DFT results

rev-vdW-DF2 run on elementary step IrCl(CO)* + * → Ir(CO)* + Cl* on Ir(111) finished: Ir–Cl distance in the transition state, breaking bond = 3.11 Å, magnitude of the TS imaginary frequency with the slab atoms held fixed = 36 1/cm, net adsorbate charge at the transition state from Bader analysis = -0.31 e, ΔE_ZPE‡ for the forward reaction = -0.01 eV